Computed values

r2SCAN run on tetragonal ZnAu₂Ag₃ (P4/mmm, No. 123), with the lattice vectors of Mg₃Au₂Zn finished: average DOS within approximately ±0.2 eV of the Fermi level = 0.258 states/eV per atom, Drude ħω_p (rms average over x, y and z) = 7.995 eV, intraband plasma frequency ωp (E ∥ ab) = 8.060 eV, ħω_p,c = 7.864 eV, direction-averaged ρλ = 9.759 10⁻¹⁶ Ω m², resistivity–mean free path product in the basal plane = 9.542 10⁻¹⁶ Ω m²
PBEsol run on trigonal VTa₅C₃ (P3m1, No. 156) finished: average DOS within approximately ±0.2 eV of the Fermi level = 0.279 states/eV per atom, Hill shear modulus = 144.6 GPa, Young's modulus (Voigt–Reuss–Hill average) = 366.5 GPa, elastic constant C11 = 490.5 GPa, elastic constant C12 = 160.9 GPa, elastic constant C13 = 139.5 GPa
MS-PBEl run on B2 CoAl (Pm-3m) finished: average DOS within approximately ±0.2 eV of the Fermi level = 0.406 states/eV per atom, average Fermi velocity = 2.883 10⁵ m/s
r2SCAN run on tetragonal VW₂HfC₄ (I4/mmm, No. 139) finished: average DOS within approximately ±0.2 eV of the Fermi level = 0.477 states/eV per atom
LDA run on rhombohedral TlNi₂Fe₂ (R3̄m, No. 166) finished: average DOS within approximately ±0.2 eV of the Fermi level = 1.028 states/eV per atom, spin polarisation in the vicinity of the Fermi level = -61.56 %, maximum spin magnetic moment on a single atom = 2.874 Bohr magnetons
optPBE-vdW run on CoMoN2 (P63/mmc) finished: average DOS within approximately ±0.2 eV of the Fermi level = 0.682 states/eV per atom, spin polarisation in the vicinity of the Fermi level = -72.05 %, maximum spin magnetic moment on a single atom = 2.344 Bohr magnetons
PBEsol run on CsRhF6 (R-3) finished: average DOS within approximately ±0.2 eV of the Fermi level = 0.942 states/eV per atom, spin polarisation in the vicinity of the Fermi level = -100 %, Hill shear modulus = 5.26 GPa, Young's modulus (Voigt–Reuss–Hill average) = 13.37 GPa, elastic constant C11 = 18.30 GPa, elastic constant C12 = 4.39 GPa
LAK run on orthorhombic AuBPAs (Pmm2, No. 25) finished: average DOS within approximately ±0.2 eV of the Fermi level = 0.188 states/eV per atom, average Fermi velocity = 7.591 10⁵ m/s
HSE06 run on hexagonal Mo₃VN₄ (P6̄m2, No. 187) finished: average DOS within approximately ±0.2 eV of the Fermi level = 0.285 states/eV per atom
GAM run on orthorhombic In₂AlCo₄Ge (Pmmm, No. 47), biaxially strained by +3% in the (001) plane finished: average DOS within approximately ±0.2 eV of the Fermi level = 0.787 states/eV per atom, spin polarisation in the vicinity of the Fermi level = -33.94 %, maximum spin magnetic moment on a single atom = 0.822 Bohr magnetons, E(ε) − E(0) = 21.04 meV/atom, average in-plane stress (tensile positive) = 7.833 GPa
LDA (VWN) run on 2H-tantalum disulfide, +3% strain along the [112̄0] axis, no transverse cell relaxation finished: average DOS within approximately ±0.2 eV of the Fermi level = 0.834 states/eV per atom
PBEsol run on A15 trichromium silicide, biaxially strained by -3.6% in the (001) plane finished: average DOS within approximately ±0.2 eV of the Fermi level = 0.618 states/eV per atom, E(ε) − E(0) = 58.08 meV/atom, average in-plane stress (tensile positive) = -24.83 GPa
r²SCAN+rVV10 run on PdGaAl (F-43m) finished: average DOS within approximately ±0.2 eV of the Fermi level = 0.356 states/eV per atom, average Fermi velocity = 11.47 10⁵ m/s
HSE06 run on rhombohedral In₃Mg₂ (R3̄m, No. 166) (remark: doubtful) finished: average DOS within approximately ±0.2 eV of the Fermi level = 0.369 states/eV per atom
optB88-vdW run on Lu2SnSe (R-3m), on the lattice of La2SnSe finished: average DOS within approximately ±0.2 eV of the Fermi level = 0.162 states/eV per atom, average Fermi velocity = 3.935 10⁵ m/s
SG4 run on tetragonal AuPd₂Sc₃ (P4/mmm, No. 123) finished: average DOS within approximately ±0.2 eV of the Fermi level = 0.733 states/eV per atom
LDA run on orthorhombic GaSc₃O (Pmmm, No. 47) finished: average DOS within approximately ±0.2 eV of the Fermi level = 0.558 states/eV per atom
PBEsol+SOC run on rhombohedral Mg₂Ti₃ (R3̄m, No. 166) finished: average DOS within approximately ±0.2 eV of the Fermi level = 1.301 states/eV per atom, maximum spin magnetic moment on a single atom = 0.724 Bohr magnetons, largest orbital moment magnitude on any atom = 0.014 Bohr magnetons
LDA (VWN) run on hexagonal SnNi (P6₃/mmc, No. 194) finished: average DOS within approximately ±0.2 eV of the Fermi level = 0.529 states/eV per atom, average Fermi velocity = 6.971 10⁵ m/s
r2SCAN run on tetragonal CuAuZr₄ (I422, No. 97) finished: average DOS within approximately ±0.2 eV of the Fermi level = 1.246 states/eV per atom
r2SCAN run on orthorhombic InAgSr (Imm2, No. 44), biaxially strained by -1.5% in the (001) plane finished: average DOS within approximately ±0.2 eV of the Fermi level = 0.564 states/eV per atom, E(ε) − E(0) = 2.850 meV/atom, average in-plane stress (tensile positive) = -1.033 GPa
rVV10 run on TiNbMoZn (P4mm), -3% uniaxial strain along [001], other dimensions held finished: average DOS within approximately ±0.2 eV of the Fermi level = 0.836 states/eV per atom, average Fermi velocity = 2.845 10⁵ m/s, E(ε) − E(0) = 11.58 meV/atom, uniaxial stress σ (positive in tension) = -7.216 GPa
PBEsol run on trigonal KCsSbF₆ (P3m1, No. 156), with the lattice vectors of CsKBiF₆ finished: average DOS within approximately ±0.2 eV of the Fermi level = 0.484 states/eV per atom
HISS run on cubic GaCu₂Ti (F4̄3m, No. 216) finished: average DOS within approximately ±0.2 eV of the Fermi level = 0.397 states/eV per atom, average Fermi velocity = 5.024 10⁵ m/s
r²SCAN+rVV10 run on orthorhombic NiYB₂ (Amm2, No. 38), +2.25% strain along the [100] axis, no transverse cell relaxation finished: average DOS within approximately ±0.2 eV of the Fermi level = 0.556 states/eV per atom, average Fermi velocity = 2.845 10⁵ m/s, E(ε) − E(0) = 4.142 meV/atom, uniaxial stress σ (positive in tension) = 4.210 GPa
HSE06 run on cubic Cu₄YLi (F4̄3m, No. 216) finished: average DOS within approximately ±0.2 eV of the Fermi level = 0.560 states/eV per atom
SCAN run on HfCoNiSi3 (R3m), +1% biaxial strain in the (0001) plane finished: average DOS within approximately ±0.2 eV of the Fermi level = 0.333 states/eV per atom
HSE06 run on rhombohedral SbAlPAs (R3m, No. 160) finished: average DOS within approximately ±0.2 eV of the Fermi level = 0.342 states/eV per atom
SOGGA11 run on tetragonal Ag₄Ta₃Sc (I4mm, No. 107) finished: average DOS within approximately ±0.2 eV of the Fermi level = 0.612 states/eV per atom
PBEsol+SOC run on Ti2Sn (P63/mmc) finished: average DOS within approximately ±0.2 eV of the Fermi level = 0.645 states/eV per atom
r²SCAN+rVV10 run on hexagonal Al₃Sc₄ (P6/mmm, No. 191) finished: average DOS within approximately ±0.2 eV of the Fermi level = 1.070 states/eV per atom
r2SCAN run on tetragonal Al₃Ru₄Ge (P4/mmm, No. 123), with the lattice vectors of Fe₄Al₃Ge finished: average DOS within approximately ±0.2 eV of the Fermi level = 0.519 states/eV per atom